DFT results

When an atomically thin sheet of GeScTe3 (P21/m) (1-layer) is calculated with r²SCAN+rVV10, the theoretical band gap is 0.00 eV.

When the (010) surface of N2TaY (Pnma) (slab thickness = 4.8 Å) is calculated with r²SCAN, the E_vac − EF is 3.40 eV.

We ran GAM on Hf2AgAuCu8 (P-4m2) and found that its average DOS within approximately ±0.4 eV of the Fermi level is 0.410 states/eV per atom.

When Al3NiPtRu (P4mm) is calculated with GGA-PBEsol, the c33 is 350.6 GPa, the c44 is 107.2 GPa, the Poisson's ratio from the Hill-averaged bulk and shear moduli is 0.298, the isotropic aggregate VP is 5.894 km/s, the transverse sound velocity vt of the polycrystalline aggregate is 3.163 km/s and the θD^el is 446.5 K.